According to r2SCAN+rVV10//rev-vdW-DF2, the dissociation of adsorbed Ti(CH3)2 into adsorbed Ti(CH2)(CH3) and H on Si/Ti-terminated C54 TiSi2(131) (a < b < c setting) (remark: this method puts whole depositions too far uphill) has a ΔE of reaction with adsorbates at infinite separation of 0.61 eV.